DFT results

LuNbO4 in I41/amd
functional: DFT (r2SCAN)
hole effective mass m$_h$* harmonically averaged over directions: 1.485 mₑ
isotropic shear modulus μ (Hill approximation): 42.64 GPa
Young's modulus (Voigt–Reuss–Hill average): 116.5 GPa
elastic modulus C$_{11}$: 263.9 GPa
elastic modulus C$_{12}$: 72.89 GPa

ordered Zn$_{0.5}$Hg$_{0.5}$Se in No. 11
functional: rev-vdW-DF2
hole effective mass m$_h$* harmonically averaged over directions: 0.124 mₑ
isotropic shear modulus μ (Hill approximation): 9.09 GPa
Young's modulus (Voigt–Reuss–Hill average): 23.24 GPa
ν$_H$: 0.279

C5H5FIN in P21/m
functional: r²SCAN+D3(BJ)
remark: doubtful
hole effective mass m$_h$* harmonically averaged over directions: 2.336 mₑ

alpha-PbO in P4/nmm, +6.75% shear strain between [100] and [001]
functional: r²SCAN+rVV10
remark: doubtful
hole effective mass m$_h$* harmonically averaged over directions: 2.590 mₑ

MgZn$_5$O$_6$ in No. 21, +1.6% (010) biaxial strain
functional: vdW-DF-cx
hole effective mass m$_h$* harmonically averaged over directions: 0.580 mₑ

Ga$_2$Te$_5$ (digallium pentatelluride) in No. 87, strained +2.25% in shear between [001] and [100]
functional: AM05
remark: doubtful
hole effective mass m$_h$* harmonically averaged over directions: 0.309 mₑ

WCl$_6$ (tungsten hexachloride) in No. 148, 6 GPa
functional: r²SCAN+rVV10
hole effective mass m$_h$* harmonically averaged over directions: 0.605 mₑ

Pb3STeSe in C2/m, #12, -1.2% biaxial strain in the (100) plane
functional: AM05
hole effective mass m$_h$* harmonically averaged over directions: 0.123 mₑ

KIrS$_2$ in No. 164
functional: DFT (LDA)
hole effective mass m$_h$* harmonically averaged over directions: 0.873 mₑ
isotropic shear modulus μ (Hill approximation): 44.65 GPa
Young's modulus (Voigt–Reuss–Hill average): 113.9 GPa
elastic modulus C$_{11}$: 175.1 GPa
elastic modulus C$_{12}$: 65.29 GPa

In$_2$GeS$_5$ in No. 1
functional: DFT (r2SCAN)
hole effective mass m$_h$* harmonically averaged over directions: 0.867 mₑ

PbMgLa$_2$O$_5$ in No. 71, in the BaMgLa$_2$O$_5$ lattice
functional: TASK
hole effective mass m$_h$* harmonically averaged over directions: 1.043 mₑ

KLaS$_2$ (potassium lanthanum sulfide) in No. 166
functional: DFT (LDA)
hole effective mass m$_h$* harmonically averaged over directions: 0.748 mₑ

ordered PbI$_{1.5}$Br$_{0.5}$ in No. 164, in the Ba$_2$I$_3$Br lattice
functional: MN12-SX
remark: doubtful
hole effective mass m$_h$* harmonically averaged over directions: 1.652 mₑ

Sr$_2$La$_2$ZnW$_2$O$_{12}$ in No. 148
functional: OFR2
remark: doubtful
hole effective mass m$_h$* harmonically averaged over directions: 1.703 mₑ

C$_6$H$_4$N$_2$Se in No. 14, 6 GPa
functional: rev-vdW-DF2
hole effective mass m$_h$* harmonically averaged over directions: 3.196 mₑ

Pb$_2$SnI$_6$ in No. 166
functional: rev-vdW-DF2
remark: doubtful
hole effective mass m$_h$* harmonically averaged over directions: 1.054 mₑ